1. monoclinic Hf₂CuGe (space group P2₁/m), (010) slab, 3.7 Å thick film: r2SCAN density of states within about 0.2 eV of the Fermi energy 1.094 states/eV per atom
2. monoclinic MgCu₂SiSe₃Te (space group Cm), (010) slab, 8.2 Å thick film: PET-OMat-S (machine-learned potential) surface energy σ 0.41 J/m2
3. tetragonal Sr₄Cu₄SOSe₂F₄ (space group I4mm): AM05 (remark: doubtful: it includes the strain energy of another functional's geometry) ΔE_f -2.14 eV atom⁻¹
4. orthorhombic MgSc₆Cu₅ (space group Cmmm), neutral missing Cu atom (VCu) (site 3 of 3), simulation box of 36 atoms: PBEsol density of states within about 0.4 eV of the Fermi energy 0.927 states/eV per atom
5. rhombohedral Zn₃Ga₂Se₆ (space group R3), neutral missing Zn atom (VZn), simulation box of 44 atoms: r2SCAN mean outward relaxation of the nearest neighbours around the defect -0.381 Å, maximum displacement of a host atom from its unrelaxed position 1.039 Å
6. tetragonal Sr₂FeAlO₆ (space group P4/mmm), Si on the Al site (SiAl), 1 in every 4 substituted: PBEsol substitutional energy -0.94 eV
7. orthorhombic SrAg₂GaSn (space group Imm2), (010) slab, 6.7 Å thick film: HSE06 (remark: doubtful: it includes the strain energy of another functional's geometry) surface energy σ 0.72 J/m2
8. Ba3Sr3As4P2 (space group P-62m): ωB97X calculated largest energy gap near the Fermi level 5.308 eV, calculated E_LUMO − E_HOMO 5.308 eV
9. tetragonal BaGa₃Si (space group I4mm), neutral antisite Si on the Ga sublattice (SiGa) (4-fold site), simulation box of 45 atoms: r2SCAN mean outward relaxation of the nearest neighbours around the defect -0.053 Å, maximum displacement of a host atom from its unrelaxed position 0.061 Å
10. rhombohedral In₄AlAs₃Sb₂ (space group R3m), Bi on the Sb site (BiSb) (next to 4 In), 1 in every 8 substituted: PBEsol substitutional energy 0.41 eV
11. Co2PtNiCu4 (space group P3m1), (11-20) surface, 5.1 Å film: optB88-vdW (remark: doubtful: it includes the strain energy of another functional's geometry) surface energy σ 2.24 J/m2
12. anti-ThCr2Si2-type Gd₂BiO₂: r2SCAN volume per atom 20.8 Å³ per atom